Simulation summary

formula & symmetry & method & interband part of Im ε(ω) at a photon energy of 0.5 eV & interband part of Im ε(ω) at a photon energy of 0.75 eV & interband part of Im ε(ω) at a photon energy of 1 eV & interband part of Im ε(ω) at a photon energy of 1.25 eV & interband part of Im ε(ω) at a photon energy of 1.5 eV & interband part of Im ε(ω) at a photon energy of 2 eV \\
\hline
Mn2NbSi & Fm-3m & r2SCAN & 47 & 35 & 30 & 25 & 21 & 17 \\